rev-vdW-DF2 gives the elementary step SiClI₂* → SiI₂* + Cl* at the Si/Ti-terminated (0001) surface of Ti₅Si₃ (remark: not checked against measurements; the program warned about an electronic state) a reaction energy (each species adsorbed separately) of -1.47 eV.
r²SCAN+rVV10 predicts that the band of the rock of CH3 bonded to C (mixed with the C-O stretch of O bonded to C and Hf; the 2nd highest in wavenumber of 5 such; 2 modes per cell) at the reacting site after the step O-H* + Hf(OiPr)4 → O-Hf(OiPr)3* + iPrOH on alpha-cristobalite SiO₂ (101) surface carrying 4.9 × 10¹⁴ single silanols/cm² (cell area 1.6 nm²) (remark: such values missed their lab check in r2SCAN+rVV10; the product may have lower forms) has a harmonic wavenumber of the band's lowest mode of 1126 cm-1 and a harmonic wavenumber of the band's highest mode of 1134 cm-1.
optB88-vdW//rev-vdW-DF2 gives the C₂H₄–H bond-breaking step C₂H₅* → C₂H₄* + H* on Al-terminated D023-ZrAl₃(110) (remark: not checked against measurements) a reaction energy (each species adsorbed separately) of 0.08 eV.
RPBE//r²SCAN+rVV10 predicts that the reaction Ga* + 3 F* + 3 Htfac(g) → Ga vacancy + Ga(tfac)3(g) + 3 HF(g) (tfac = trifluoroacetylacetonate) at a top Ga atom (originally bonded to 3 F and 2 O) on fluorinated β-phase Ga₂O₃(010) with 11.6 F per square nanometre (1.37 nm² surface cell) (remark: r2SCAN+rVV10 missed its lab check on which materials etch; the surface is metastable, as it has a lower form) has an overall reaction energy per atom removed of 2.03 eV.
PBEsol ΔSCF on r²SCAN+rVV10 geometries predicts that a surface Zr atom (bonded to 6 O and H; 1.6 Å below the adsorbate-free surface's top heavy atom; one of 2 alike) beside intact adsorbed SiH4 on (1̄11)-oriented monoclinic ZrO₂ after surface hydroxylation (4.5 × 10¹⁴ OH/cm² in bridging sites) (coverage = 0.75/nm2) (remark: its lab check passed, but had no case like this; its calibration, in a metal, may not carry over; a bond of the surface opens; less sure for a transition metal in a compound) has a core-level Zr 3d5/2 binding energy (from the vacuum level of the adsorbate-free surface, calibrated to one measured line) of 185.73 eV.
r²SCAN on HSE06 geometries predicts that a selenium atom occupying a nitrogen lattice site (SeN) in beta-trisilicon tetranitride in P6₃/m (charge +2, spin 1/2, on the N site with 3 Si at a mean 1.73 Å, about C3h symmetry, nucleus: Si with 3 N at 1.68 to 1.69 Å and 1 Se at 2.25 Å, 2.25 Å from the atom with the most spin, mean of 3 alike) has a net spin on the atom (in its Voronoi cell) of 0.000 electrons.
all-electron r²SCAN ΔSCF on r²SCAN+rVV10 geometries predicts that a C atom (bonded to 2 H, C and S) of gaseous butanethiol (BuSH) (isolated molecule) has a core-level C 1s binding-energy shift (relative to C bonded to 4 H in gaseous CH4) of 0.43 eV.
PBEsol gives the band of the antisymmetric Ti-Cl stretch of Cl bonded to Ru and Ti (one mode per cell) at the reacting site after the step TiCl4 → TiCl3* + Cl* on uncovered (0001) face of ruthenium (cell area 1.0 nm²) (remark: the product may have lower forms) a mean length of the stretching bonds of 2.328 Å.
PBEsol on HSE06 geometries predicts that the vacancy-germanium pair (VAl–GeAl) in aluminium nitride (AlN) (charge -1, spin 1/2, about Cs symmetry, nucleus: Al with 4 N at 1.87 to 1.93 Å, 1.87 Å from the atom with the most spin, mean of 2 alike) has a quadrupole coupling eQVzz/h of ²⁷Al of 6.57 MHz and a net spin on the atom (in its Voronoi cell) of -0.001 electrons.
RPBE gives Cr/Al(100) (single adatom) (remark: the same calculation in r2SCAN+rVV10 missed its lab check on barriers) a hopping diffusion barrier in the easiest direction of 0.661 eV and a barrier for exchange with a surface atom of 0.198 eV.
r2SCAN predicts that a germanium atom occupying an aluminum lattice site (GeAl) in alpha-aluminum(III) oxide (net spin moment: 0 μB for charge +1, 1 μB for charge 0) (remark: one charge is never the lowest (negative U); from an extrapolated curve; such values missed their lab check) has a relaxation energy (charge 0, from the geometry of charge +1) of 1.98 eV and a Huang Rhys factor (charge 0, from the geometry of charge +1) of 30.
HSE06 on r²SCAN geometries gives an O atom (bonded to 2 In and 2 Ga; to 1 In and 2 Ga without the defect; 3.38 Å from the defect) at an O vacancy (charge 0; the missing O was bonded to 2 In and 1 Zn; nearest metals In at 1.8 Å, Zn at 2.0 Å, In at 2.1 Å, In at 3.5 Å and Ga at 3.5 Å) in a-In–Ga–Zn–O with cation ratio In:Ga:Zn = 4:2:3 (remark: such values missed their lab check; a learned potential made the glass) a quadrupole coupling C_Q of ¹⁷O of 3.13 MHz.
HSE06 predicts that a Si dangling bond (backed by two N and one O) with added S near the interface of SiO2 on Si3N4 (0.7 Å into the amorphous Si3N4 from interface 2) (remark: one site in one model) has a net spin moment (charge state -1) of 0.00 μB, a length of the S atom's shortest bond, to Si (charge state -1) of 1.985 Å and an intrinsic atomic orbital (IAO) charge of the S atom (charge state -1) of -0.68 e.
r2SCAN predicts that a Zn atom (bonded to 4 O; 2.55 Å from the defect) at interstitial H (charge +1; as a hydroxyl; nearest metals Zn at 2.4 Å, Zn at 2.5 Å, Zn at 2.6 Å, Ga at 2.9 Å and Zn at 3.2 Å) in a-In–Ga–Zn–O with cation ratio In:Ga:Zn = 2:1:3 (remark: not checked against measurements; a learned potential made the glass; includes a lasting rearrangement of the glass; without the cell's charged background, about 0.2 eV higher per unit of positive charge; with the core hole its sign may differ) has an initial-state Zn 1s binding-energy shift (relative to its element's mean in the defect-free film) of 0.04 eV and an initial-state Zn 1s binding-energy shift (relative to the same atom without the defect) of 0.15 eV.
r²SCAN+rVV10 on rescaled rev-vdW-DF2 geometries gives outward diffusion of B at the Ni/Si-terminated NiSi(010) surface (axes b < a < c, 1.7 B atoms/nm², from its most stable site 2.15 to 4.3 Å deep to that up to 2.15 Å deep) (remark: not checked against measurements; the saddle leads to a state with a displaced host atom; not the effective barrier, as the route passes a lower minimum that would trap the atom) an energy of the saddle point relative to the starting site (without zero-point energy) of 0.31 eV.
rev-vdW-DF2 gives the reaction Cu(cyclo[CCH2CH2CHCHCH2CH2CH])* → Cu* + cyclo[CCH2CH2CHCHCH2CH2CH]* on Al/Cu-terminated θ-CuAl2(101) (remark: this method missed its lab check; the saddle has no imaginary mode on a rigid slab; the saddle is mainly another motion than the bond's breaking) an activation barrier from the adsorbed reactant of 0.24 eV.